Computed values

Formula  Space group  Theory  Remark  Total magnetic moment per atom [μ_B/atom]
trigonal FeBaO₂  P3₁21  r2SCAN+U  -  0.00
tetragonal FeWMg₂  P4/nmm  DFT (r2SCAN)  the magnetic order is undecided  0.66
orthorhombic BeCN₂  Pbcm  DFT (r2SCAN)  -  0.00
orthorhombic VThB₄  Cmmm  DFT (r2SCAN)  -  0.00